Computed values

r2SCAN gives MnP-type RhSb a computed Eg of 0.0 eV. r2SCAN gives CaNi₃Se₄ in Imm2 a maximum on-site magnetic moment of 1.27 Bohr magnetons. r2SCAN predicts that the (201) surface of t-zirconia has a surface energy of 1.3 J m⁻². Measurements on ZrO2 (tetragonal, P42/nmc) find a mean surface energy of 0.9 J/m² (powder, nanostructure, surface enthalpy, nanocrystalline, area from XRD crystallite size, oxide melt solution calorimetry). r²SCAN+U+rVV10 gives AlTiSe₃ in P2₁2₁2₁ a computed Eg of 0.5 eV. r2SCAN predicts that Ti₂TaCN₂ in Immm has a total magnetic moment per atom of 0.0 μ_B/atom. r²SCAN+rVV10 predicts that the (0001) surface of 1T-cobalt diselenide (NSP calculation) has an E_vac − EF of 5.8 eV. r2SCAN gives Co₂Pd₁₄S₇ in Fmm2 a maximum on-site magnetic moment of 1.99 Bohr magnetons, a net magnetization of 0.00 T, an absolute DOS spin polarization at EF of 0.00 % and an energetic preference for ferromagnetism over the lowest-lying alternative ordering of -7 meV per magnetic atom. r²SCAN+rVV10 gives Bi₂As in C2/m a shear modulus of 18 GPa and a modulus of elasticity of 46 GPa. r²SCAN+rVV10 gives Co₃AsP in Pmm2 a maximum on-site magnetic moment of 0.96 Bohr magnetons, a net magnetization of 0.00 T, an absolute DOS spin polarization at EF of 0.00 % and an energetic preference for ferromagnetism over the lowest-lying alternative ordering of -22 meV per magnetic atom. r²SCAN+D4 predicts that ZrAsSe in Immm has a volume per atom of 20 A^3/atom. r2SCAN gives TiWN₃ in Pnma a volume per atom of 9 A^3/atom. r2SCAN gives Fe3RhAl4 in P4/mmm a total magnetic moment per atom of 0.0 μ_B/atom. r2SCAN gives LiBe₂AlO₄ in R3m a total magnetic moment per atom of 0.0 μ_B/atom. r²SCAN+rVV10 predicts that SrSn₂Sb₂ in R3̄m has an E_f of -0.5 eV atom⁻¹. r2SCAN gives Cu₂ZnMn(AsO₄)₂ in C2/m a maximum on-site magnetic moment of 4.19 Bohr magnetons, a net magnetization of 0.00 T and an energetic preference for ferromagnetism over the lowest-lying alternative ordering of -4 meV per magnetic atom. r2SCAN gives Co₇Pd in Fm3̄m a mass per unit volume of 9.40 g/cm³, a formation energy ΔEcp relative to the most competing phases of 62 meV/atom, an atomization energy per atom of 4.59 eV atom⁻¹ and an electronic DOS g(EF) of 0.78 per eV per atom. r²SCAN+U predicts that FeRhO₃ in R3̄ has a shear modulus of 79 GPa and a modulus of elasticity of 213 GPa. r²SCAN+rVV10 gives TaBF₈ in P2₁ a total magnetic moment per atom of 0.0 μ_B/atom. r²SCAN+rVV10 gives SnIrS₄ in C2/m an E_f of -0.5 eV atom⁻¹. r²SCAN+rVV10 gives SbSiTe₄ in P6₃/mmc a total magnetic moment per atom of 0.0 μ_B/atom. r2SCAN gives SrMoSiO₆ in P1 a volume per atom of 14 A^3/atom. r2SCAN predicts that the (001) surface of Cs₅Ge₂TeS₆ in P2₁/c has a surface energy of 0.1 J m⁻². r²SCAN+rVV10 predicts that YBiCo₂Se₅ in Pm has a computed Eg of 0.5 eV. r2SCAN predicts that In₂AlO₄ in P6₃/mmc has an E_f of -2.0 eV atom⁻¹. r2SCAN gives Li2MnN2 in P42/nmc (remark: the magnetic order is undecided) a total magnetic moment per atom of 0.0 μ_B/atom. r2SCAN predicts that BaRhI₆ in P1̄ (NSP calculation) has a mass per unit volume of 4.50 g/cm³ and an atomization energy per atom of 2.80 eV atom⁻¹. r2SCAN predicts that YPt in Pm3̄m has a volume per atom of 21 A^3/atom. r²SCAN+U gives CsV₂F₆ in Imma a volume per atom of 16 A^3/atom. r2SCAN gives Sr₂S in P3̄m1 (NSP calculation) a mass per unit volume of 3.08 g/cm³, an atomization energy per atom of 3.78 eV atom⁻¹ and an electronic DOS g(EF) of 0.574 per eV per atom. r²SCAN+rVV10 gives YNi₄PSe₄ in C2/m a maximum on-site magnetic moment of 1.12 Bohr magnetons, a net magnetization of 0.00 T and an absolute DOS spin polarization at EF of 9 %. BEEF-vdW gives Rb3CaY3Te7 in P3m1 a total magnetic moment per atom of 0.0 μ_B/atom. r2SCAN gives Na₂HgSiO₄ in Pc an E_f of -2.0 eV atom⁻¹.